Computed values

YbPdGa2 [Cmcm] by DFT (r2SCAN) -> worst-axis ρ0λ 11.7 ×10⁻¹⁶ Ω m²
La5Cu2Sn [I4/mcm] by DFT (r2SCAN) -> worst-axis ρ0λ 29.3 ×10⁻¹⁶ Ω m², transport spin polarisation 6 %
Hf2NbFe5B2 [P4/mbm] by DFT (r2SCAN) -> worst-axis ρ0λ 48.8 ×10⁻¹⁶ Ω m², transport spin polarisation 1 %
Ti4CO [I41md] by DFT (r2SCAN) -> worst-axis ρ0λ 33.2 ×10⁻¹⁶ Ω m²